[r2SCAN] ScCo4Al (F-43m): reflectivity at 450 nm = 56 %, reflectivity at 550 nm = 55 %, reflectivity at 633 nm = 62 %, reflectivity at 650 nm = 62 %